We ran HSEsol on a sheet of rhombohedral platinum diselenide (space group R-3m) (3 layers) (remark: doubtful: this k-mesh is coarse for a metal) and found that its E_vac − E_VBM is 5.67 eV. When Rh_Pt (site 3 of 3) in a sheet of VPt3S2Se6 (11.1% Rh) is calculated with HISS (remark: doubtful), the E_vac − E_VBM is 6.27 eV. When the (11-20) surface plane of rhombohedral ordered In0.25Al0.75P0.5As0.5 (space group R3m) (4.0 Å film) is calculated with HSE12+SOC, the E_vac − E_VBM is 6.35 eV. We ran HSE06 on the (010) surface plane of orthorhombic Ge3O4 (space group Pbam) (12.5 Å film) and found that its E_vac − E_VBM is 6.24 eV.